[r2SCAN+rVV10 shifted to the HSE06 gap] monoclinic Cs3S6Sm2Tb [C2/m, No. 12] (remark: 4f levels left out): onset of direct absorption at 1 per μm = 3.48 eV, calculated onset above band gap = 0.49 eV, onset of direct absorption at 10 per μm = 3.64 eV, direct absorption at 589 nm = 0.00 per μm, efficiency of an ideal solar cell 0.5 μm thick by direct absorption = 1.2 %
[r2SCAN+rVV10 shifted to the HSE06 gap] rhombohedral Cl6CsLaTl2 [R3, No. 146]: onset of direct absorption at 1 per μm = 5.39 eV, calculated onset above band gap = 0.26 eV, onset of direct absorption at 10 per μm = 5.62 eV, direct absorption at 589 nm = 0.00 per μm, efficiency of an ideal solar cell 0.5 μm thick by direct absorption = 0.0 %